Q: What does scalar-relativistic ωB97M-V give for an isolated pair of neutral K and Pt atoms (lowest electronic state found, relative to the separate atoms) (remark: not checked against measurements; lacks spin-orbit coupling, which matters here)?
A: The interaction energy at a separation of 1 Å is 145.5 eV, the interaction energy at a separation of 1.1 Å is 91.80 eV, the interaction energy at a separation of 1.2 Å is 58.26 eV, the interaction energy at a separation of 1.3 Å is 36.72 eV, the interaction energy at a separation of 1.4 Å is 22.75 eV and the interaction energy at a separation of 1.5 Å is 13.71 eV.

Task: estimate the optB88-vdW//rev-vdW-DF2 result for ScCl* + H* → Sc* + HCl* on Al3Sc(111) (mixed Al/Sc termination) (remark: the same calculation in rev-vdW-DF2 missed its lab check; no saddle, and the path may rise further).
Answer: maximum energy along the proposed reaction path, relative to the separately adsorbed reactants 2.97 eV

Q: What does ωB97X-D3(BJ) give for gaseous Mn(CO)4⁻ (triplet, anion of: tetracarbonylmanganese)?
A: The minimum Mn–C distance between central atom and ligand is 1.782 Å, the longest Mn–C distance from the central atom to a ligand is 1.832 Å, the narrowest C–Mn–C angle is 96 ° and the ∠(C–Mn–C)_max is 155 °.

Q: What does optB88-vdW//rev-vdW-DF2 give for the decomposition of surface-bound CH3CCH to surface-bound CH2CCH and hydrogen adatom on W(110) (remark: the same calculation in rev-vdW-DF2 missed its lab check)?
A: The reaction barrier measured from the adsorbed reactant is 0.76 eV and the apparent activation barrier, referenced to the gas-phase reactant is -3.47 eV.

Q: What does rev-vdW-DF2 give for SiClF3 adsorbed on the Ni/Si termination of NiSi(111)?
A: The adsorption zero-point energy difference, adsorbed minus free state is 0.02 eV, the adsorbate net charge from Bader charge analysis is -0.05 e, the ΔΦ (after minus before adsorption) at one adsorbate per 1.16 nm² is 0.00 eV and the highest harmonic wavenumber of the adsorbate is 964 cm-1.

Task: estimate the PBEsol + harmonic transition-state theory on rescaled r2SCAN geometries and vibrations result for S_i migration in ruthenium silicide RuSi [Pm-3m] (remark: not checked against measurements; the small cell strains the interstitial, raising its energy; the small cell strains the saddle, raising its energy; most of the impurity would be trapped at vacancies, so a measured diffusivity would be lower).
Answer: base-10 logarithm of the diffusivity D (m²/s) at 100 °C -20.9, base-10 logarithm of the diffusivity D (m²/s) at 400 °C -14.7, base-10 logarithm of the diffusivity D (m²/s) at 800 °C -11.8, diffusion activation energy Q (from the slope of the Arrhenius plot at 400 °C) 1.03 eV and log₁₀ of the diffusivity prefactor in m²/s at 400 °C -7.0

Q: What does transition-state theory on optB88-vdW//r2SCAN+rVV10 give for MoCl5 adsorbed on a full inhibitor layer of CF3COOH (bound by CF3COOH → C2OF3* + O* + ½ H2; 3.9 per nm²), less one molecule per cell, on pristine Mo(110) (lateral cell area 1.54 nm², under 10 Pa of gas) (remark: not checked against measurements; the inhibitors move aside, over an unknown barrier; with estimated vibrations)?
A: The log10 θeq of the intact molecule at 400 °C, neglecting reactions is -1.7.

Q: What does rev-vdW-DF2 give for an ordered monolayer of the thiol C6H6S (R-SH → RS* + ½ H2, R = phenyl) on clean ruthenium (0001) surface (coverage 3.17 molecules nm⁻², 1 per surface cell) (remark: this kind of calculation missed its lab check)?
A: The height of the monolayer's topmost atom above that of the uncoated surface, excluding hydrogen atoms is 3.8 Å.

Q: What does r2SCAN+rVV10 give for a free-standing (10-10) film of 5 cation layers cut from wurtzite (P63mc) GaN (bare) (remark: not checked against measurements)?
A: The layer-resolved ECoN averaged over both slab faces, cation layer 1 from the surface is 3.4, the layer-resolved ECoN averaged over both slab faces, cation layer 2 from the surface is 4.0 and the layer-resolved ECoN averaged over both slab faces, cation layer 3 from the surface is 4.0.

Task: estimate the ωB97M-V//r2SCAN+rVV10 result for the etch step (*O)3Si(OH) + FNO(g) → (*O)3SiF + OH(NO)(g) (FNO replacing OH) on SiO2(101) (α-cristobalite) with a surface hydroxyl density of 4.9 nm⁻² in the form of single silanols (lateral cell area of 1.63 nm²) (remark: not checked against measurements).
Answer: ΔE_ads before reaction (negative if bound) -0.43 eV, ΔE_rxn (separated reactants → separated products) -0.45 eV, energy of reaction at the most favorable site found, from isolated reactants to desorbed products -0.55 eV, energy change from the separated reactants to the products as adsorbed, desorption not included -0.84 eV and E_des of the gaseous product 0.39 eV

Task: estimate the r2SCAN+rVV10 result for the reaction Si-H* + aniline → Si-NHPh* + H2 on hydrogen-terminated silicon (110) surface with one H atom on each topmost Si (lateral cell area: 1.25 nm²) (remark: this method missed its lab check on barriers).
Answer: energy barrier with respect to the adsorbed state 2.25 eV and apparent barrier (transition state vs. separated reactants) 1.76 eV

Task: estimate the ωB97M-V//ωB97X-D3(BJ) result for the gas-phase ion-pair formation e⁻ + GeMe3(OMe) → GeMe3⁺ + OCH3⁻ + e⁻ (remark: not checked against measurements).
Answer: 0 K thermochemical threshold energy 8.74 eV